Simulation summary

formula; symmetry; case; theory; result
Cd₂SeTe; #156; -; PBE0@PBE; "calculated widest gap near the Fermi level 1.774 eV; calculated gap between filled and empty levels 1.774 eV"
(100) Pd₂GeSi surface; #31; t_film = 5.2 Å; DFT (PBE); work function 4.5 eV